Q: What does spin-polarized r2SCAN+rVV10 on geometries relaxed without spin give for an orthorhombic (Pca2_1) Hf₀.₅Zr₀.₅O₂(001) ferroelectric capacitor with Ti-terminated TiN(111) electrodes at zero bias (8 cation planes thick, ordered alloy, rock-salt TiN strained to fit the film, abrupt single-domain model, polarization counted from cubic fluorite, with Ta in place of all the outermost cations and 1/2 O added for each outermost cation at its top interface, at the top electrode) (remark: the same calculation in r2SCAN+rVV10 missed its lab check; includes any change in the interface's bonding)?
A: The ferroelectric modulation of the electron barrier height (polarisation away from minus towards the electrode) is 0.14 eV.

Q: What does binary-encounter-Bethe (BEB) theory on G0W0 levels//ωB97X-D3(BJ) give for gaseous InI2 (name: indium diiodide) (remark: not checked against measurements)?
A: The total EI cross section (10 eV) is 0.348 Å², the total EI cross section (12 eV) is 2.39 Å², the total EI cross section (15 eV) is 5.51 Å², the total EI cross section (20 eV) is 9.30 Å², the total EI cross section (30 eV) is 13.4 Å² and the total EI cross section (50 eV) is 15.7 Å².

Task: estimate the hybrid DFT (HSE06) result for a complex of N replacing O and Ga replacing Hf in ordered Hf₀.₅Zr₀.₅O₂ (space group Pc) (polar orthorhombic phase, Hf and Zr in alternate (001) planes, charge +1, spin 1/2, on the O site with 2 Hf and 1 Zr at a mean 2.11 Å, about C1 symmetry, nucleus: Hf with 7 O at 2.08 to 2.30 Å, 3.07 Å from the atom with the most spin) (remark: the isotropic part lacks core polarization).
Answer: isotropic hyperfine coupling constant of ¹⁷⁷Hf 22.4 MHz and ¹⁷⁷Hf dipolar HFC A_dip (A∥ = A_iso + 2A_dip) 2.17 MHz

Q: What does rev-vdW-DF2 with HSE06 band edges give for Er replacing Ge in tetragonal GeO₂ (Δμ_i = 0 for all elements, relative to the elemental phases) (remark: the guest's 4f shell is frozen; not checked against measurements)?
A: The formation energy with the Fermi level at midgap is -1.22 eV and the ground-state defect charge for E_F − E_V = E_g/2 is -1 e.

Task: estimate the DFT (r2SCAN) result for S on P's site at the P core of the Lomer edge dislocation in InP (space group F-43m) (Burgers vector 1/2⟨110⟩, line along ⟨110⟩, glide plane (001), core structure: 5/7 ring, one defect per 16.7 Å of line) (remark: this method missed its lab check in Si; includes the potential of a charged line, which depends on the cell; the crystal between the cell's cores is strongly sheared).
Answer: dislocation binding energy of the defect with charge +1, positive if attractive 0.20 eV

Task: estimate the ωB97X-D3(BJ) result for gaseous TaF4(NiPr2)⁻ (doublet, anion of: (diisopropylamido)tetrafluorotantalum).
Answer: shortest central atom–ligand distance d(Ta–F) 1.928 Å, longest centre–ligand distance r_max(Ta–F) 2.006 Å, Ta–N interatomic distance 2.004 Å, narrowest F–Ta–F angle 87 deg, largest angle subtended at Ta by two F atoms 169 deg and smallest angle subtended at tantalum by its fluorine and nitrogen neighbours 89 deg

Q: What does optB88-vdW//rev-vdW-DF2 give for the surface reaction MoF₆* + SiH₃* → MoF₅* + SiH₃F* on an Mo/Si-terminated (110) slab of tetragonal MoSi₂ (remark: this method puts whole depositions too far uphill)?
A: The reaction energy at infinite separation of the adsorbed species is -1.96 eV.

Task: estimate the CCSD(T)//PBE0-D3(BJ) result for the gas-phase reaction TaCl4(OAc) → TaCl4 + OAc (remark: not checked against measurements; the program warned about an electronic state).
Answer: bond dissociation enthalpy at 298 K 426.6 kJ/mol